Simulation summary

crystal	case	functional	remark	result
amorphous-phase Hf₂Si₂O₅N₂	reaction Si-N + H2O → Si-OH + H-N of one molecule with one Si-N bond, at one 1.69 Å bond picked as typical, with the attacked Si bonded to 3 O and 1 N, and the leaving N to 2 Si and 1 Hf at angles of 121° and 139° to the bond	r²SCAN+rVV10	a learned potential made the glass	calculated Γ-point band gap of the cell before the molecule is introduced 3.65 eV; calculated E_g (supercell, Γ, pre-reaction complex) 3.58 eV
Pt adatom on free-standing monolayer black phosphorus	-	r²SCAN+rVV10	-	lowest-energy charge state for a mid-gap Fermi level 0.00 e
F_O defect in amorphous InGaZnO₄	O site originally coordinated by Zn (1.91 Å) and three In (2.09, 2.18, 2.27 Å), E_F at the CBM, referenced to ½F₂ and ½O₂	r²SCAN	a learned potential made the glass; not checked against measurements; one site in one model	ΔE_f (charge +1) -0.65 eV
the gas-phase reaction AlH2(NHMe) → AlH + MeNH2	-	PBE0-D3(BJ)	not checked against measurements	ΔH‡ (298 K), one step 268.2 kJ/mol; entropy of activation at 298 K and 1 bar (one step) 6 J/(mol K)